{"formula": "CuSbSe", "sg": "Pmn21, #31", "xc": "DFT (PBEsol)", "average DOS within approximately ±0.2 eV of the Fermi level [states/eV per atom]": 0.334, "modulus of rigidity (Hill average) [GPa]": 22.85, "Young's modulus (Voigt–Reuss–Hill average) [GPa]": 62.56, "ν_H": 0.369, "polycrystalline longitudinal elastic wave velocity v_l [km/s]": 3.946, "transverse wave speed c_T in a polycrystalline solid [km/s]": 1.797}
{"formula": "K3AgF4", "sg": "P63/mmc, #194", "xc": "r2SCAN meta-GGA", "cell volume per atom [Å3/atom]": 17.4}
{"formula": "CaNiPN", "case": "(100) slab, ≈7-Å-thick layer, indices in the ordered crystal's lattice basis", "xc": "SCAN+rVV10", "E_vac − E_F [eV]": 3.36}
{"formula": "RhNi4", "sg": "I4/m", "case": "(110) surface, 7.9 Å film", "xc": "r2SCAN meta-GGA", "net magnetization [μB per atom]": 0.84}
{"formula": "CaLa4Ag5", "sg": "P4/mmm, #123", "case": "neutral Ca antisite on the La site (site 1 of 2), supercell size: 40 atoms", "xc": "HSEsol", "average DOS within approximately ±0.4 eV of the Fermi level [states/eV per atom]": 0.688}
{"formula": "Li2TlMnBr6", "sg": "P-1, #2", "case": "(100) surface, 5.2 Å thick film", "xc": "DFT-LDA", "highest spin magnetic moment among all atomic sites [Bohr magnetons]": 3.693}
{"formula": "Hf5Ge3N", "sg": "P63/mcm, #193", "xc": "HSE06 hybrid DFT", "average DOS within approximately ±0.4 eV of the Fermi level [states/eV per atom]": 0.297}
{"formula": "PbFe2SnO6", "sg": "Pmn21, #31", "case": "(110) surface, 8.9 Å thick film", "xc": "HSE06 hybrid DFT", "remark": "not the ground state", "E_vac − E_VBM [eV]": 5.91}
{"formula": "YScSn", "sg": "P4/nmm, #129", "xc": "DFT (PBEsol)", "cell volume per atom [Å3/atom]": 25.6}
{"formula": "MgZnHfO4", "sg": "Imma, #74", "xc": "DD-PBE0", "calculated widest band gap in the vicinity of the Fermi level [eV]": 5.976, "calculated E_LUMO − E_HOMO [eV]": 5.976}
{"formula": "NiAgCu5", "sg": "I4mm, #107", "case": "neutral Cu antisite on the Ag site, vs. pure elements, 35 atoms/cell", "xc": "r2SCAN+SOC", "remark": "doubtful: it includes the strain energy of another functional's geometry", "formation enthalpy [eV]": -0.23}
{"formula": "CrPd5Te", "sg": "P4/mmm, #123", "case": "I dopant on a Te site, 1-in-4 replacement", "xc": "PBEsol+DMFT", "remark": "not the ground state", "maximum dynamically screened moment of a d shell in the paramagnetic state [Bohr magnetons]": 4.532, "maximum instantaneous local moment of a d shell [Bohr magnetons]": 4.591}
{"formula": "Rb2TeSe2", "sg": "Cmc21", "xc": "DFT (PBEsol)", "remark": "without LO-TO splitting", "top zone-centre optical mode [cm⁻¹]": 193}
{"formula": "Sc6Zn2Cd3Si", "sg": "Amm2", "xc": "DFT-LDA", "remark": "doubtful: it includes the strain energy of another functional's geometry", "formation energy from the elements [eV atom⁻¹]": -0.42}
{"formula": "Rh3Co7", "sg": "Amm2, #38", "xc": "r2SCAN meta-GGA", "polycrystalline longitudinal elastic wave velocity v_l [km/s]": 5.956, "transverse wave speed c_T in a polycrystalline solid [km/s]": 3.046, "θ_D^el [K]": 445.6}
{"formula": "laurionite-type BaHOCl", "case": "(010) surface, 4.8 Å thick film", "xc": "HSE06 hybrid DFT", "calculated minimum direct band gap [eV]": 5.814}
{"formula": "TaNb3Mo", "sg": "P-1, #2", "case": "vanadium dopant on a Ta site, 1-in-6 replacement", "xc": "r2SCAN meta-GGA", "ΔE_sub [eV]": 0.27}
{"formula": "β′-MoO3", "sg": "P21/c", "case": "Zn substituting for Mo (site 2 of 2), 1 in 8", "xc": "HSE06 hybrid DFT", "calculated widest band gap in the vicinity of the Fermi level [eV]": 1.600, "calculated E_LUMO − E_HOMO [eV]": 1.600, "total spin magnetic moment of the cell [Bohr magnetons]": 4, "highest spin magnetic moment among all atomic sites [Bohr magnetons]": 1.638, "measured": "undoped MoO3 (Pnma): band gap 2.9 eV"}
{"formula": "MgTe2", "sg": "Pnnm, #58", "case": "Sb dopant on a Te site, 1-in-32 replacement", "xc": "r2SCAN meta-GGA", "unit-cell parameter a [Å]": 5.819, "cell parameter along the b axis [Å]": 7.137, "unit-cell edge length c [Å]": 4.404, "mean distance between the dopant and its 4 nearest neighbours [Å]": 2.901, "volume change per atom [%]": -0.190}
{"formula": "Ag7In3", "sg": "C2/m, #12", "case": "(100) surface, 21.9 Å thick film", "xc": "r2SCAN meta-GGA", "E_vac − E_F [eV]": 4.16}
{"formula": "SrPtIn", "sg": "P213, #198", "case": "(001) surface, 3.5 Å thick film", "xc": "PET-OMat-S (machine-learned potential)", "surface energy σ [J m⁻²]": 0.66}
{"formula": "Cu2CdSiS2Se2", "sg": "C2, #5", "case": "Hg dopant on a Cd site, 1-in-4 replacement", "xc": "r2SCAN meta-GGA", "calculated widest band gap in the vicinity of the Fermi level [eV]": 0.769, "calculated E_LUMO − E_HOMO [eV]": 0.769}
{"formula": "ZnSnBi2", "sg": "I-42d, #122", "case": "(110) surface, 4.6 Å thick film", "xc": "HSE06 hybrid DFT", "E_vac − E_VBM [eV]": 4.73}
{"formula": "K2CdSn", "sg": "Cmcm", "case": "As substituting for Sn, 1 in 8", "xc": "DFT (PBEsol)", "remark": "doubtful", "total spin magnetic moment of the cell [Bohr magnetons]": 0.250, "highest spin magnetic moment among all atomic sites [Bohr magnetons]": 0.013}